[PBEsol (partly with r²SCAN force constants) + T-matrix and Boltzmann transport] indium gallium zinc oxide (ZnInGaO4) (R3m), Fe replacing Ga (Fe_Ga), ordered model, charge +1, 4 unpaired electrons, no free-carrier scattering, 1e20 defects/cm³, averaged over directions (remark: the same calculation in r2SCAN missed its lab check on dopants that give free carriers; leaves out scattering by the defect's spin or reorientation; the change in the bonds probably reaches beyond the atoms calculated; the real, disordered material conducts heat much less well): lattice thermal conductivity at 300 K (with only the defect's mass change) = 23.1 W/(m K)
[HISS] α-quartz SiO2 (P3221), F on O's site, net spin 1 μB at charge 0 and 0 μB at charge -1, in a metastable form at charge -1 (remark: one charge is never the lowest (negative U); this method missed its lab check): transition level above valence band (0/-1) = 6.89 eV, transition level below conduction band (0/-1) = 2.08 eV
[rev-vdW-DF2] solid C4H9F3Ge (SMILES [CH3][Ge]([CH3])([CH3])[C](F)(F)F), molecular crystal, space group P21/m, 2 formula units per primitive cell, hypothetical packing copied from the Si analogue: mean Ge-C bond length = 1.971 Å, shortest intermolecular F-H contact = 2.60 Å, shortest intermolecular H-H contact = 2.41 Å, shortest intermolecular C-H contact = 3.07 Å
[r²SCAN+rVV10] m-Hf0.5Zr0.5O2 (space group P21/c) with substitutional Al at 12.5% and Ti at 6.25% of cation sites plus charge-compensating vacancies at 3.12% of O sites, stress-free, one quasi-random Hf13Zr13Al4Ti2O62 cell (remark: not checked against measurements; a more distorted form of the stress-free polar phase is lower): energy relative to the polar Pca21 phase = -55.8 meV per formula unit
[LDA] Sr3Ti2O7:Hf (Ruddlesden-Popper structure, 1 Hf in place of Ti per 2 f.u.), stress-free, space group C2, the ideal Ruddlesden-Popper cell's axes a ≤ b (remark: the same calculation in PBEsol on the r2SCAN+rVV10 structure missed its lab check; its symmetry isn't settled): optical permittivity along a = 5.16, optical permittivity along b = 5.17, optical permittivity along c = 5.01
[ωB97X-D3(BJ)] gaseous Mo(CO)6⁺, doublet, cation of: hexacarbonylmolybdenum: Mo-C distance (center to ligand) = 2.117 Å, smallest C-Mo-C angle = 86 degrees, largest C-Mo-C angle = 180 degrees
[rev-vdW-DF2] Cl adsorbed on Ni/Si-terminated NiSi(111), axes b < a < c, 1.3 Cl atoms/nm², most stable site: height of Cl above the clean surface's top atoms = 2.05 Å, distance from Cl to the nearest Si = 2.09 Å, Bader charge of Cl = -0.72 e
[r2SCAN] nitrogen atom occupying an interstitial hole at the Σ3 (112)[1-10] symmetric tilt CSL boundary in CsCl-structure NiAl, most stable interstitial site, one solute atom per 0.80 nm² (remark: not checked against measurements): segregation energy from an interstitial site in bulk NiAl (negative if bound) = -0.69 eV
[CCSD(T) with measured sublimation enthalpies and rev-vdW-DF2's formation energy of the solid] reaction 3 Rh(acac)(CO)2(g) + 4/3 Si3H8(g) → Rh3Si4(s) + 3 CH3CCH(g) + 3 CH2CO(g) + 6 CO(g) + 23/6 H2(g) + 3 H2O(g), acac: acetylacetonate: reaction enthalpy at 298 K = 3.50 eV
[r2SCAN] titanium disilicide (TiSi2) (Fddd), self-supporting film (orientation (111), thickness 1.98 nm), with a the shortest axis and c the longest, 32 atomic layers, both faces Si-terminated and cut 0.28 Å above the next Si layer, 300 K, current along [1-10], by projection on atomic spheres (remark: partly reconstructed from the ideal cut): share of the ballistic conductance (layer 1 from the top, Si) = 1.7 %, share of the ballistic conductance (layer 2 from the top, Si) = 2.1 %, share of the ballistic conductance (layer 3 from the top, Si) = 1.6 %, share of the ballistic conductance (layer 4 from the top, Ti) = 9.6 %, share of the ballistic conductance (layer 5 from the top, Ti) = 8.9 %, share of the ballistic conductance (layer 6 from the top, Si) = 0.8 %
[ωB97X-D3(BJ)] gaseous Sr(C5Me5)2⁺, doublet, cation of: bis(pentamethylcyclopentadienyl)strontium: zero-point energy = 12.047 eV
[CCSD(T)//ωB97X-D3(BJ)] reaction ZrI2(g) + e⁻ → ZrI⁻(g) + I(g) (remark: not checked against measurements): thermochemical threshold energy at 0 K = 2.55 eV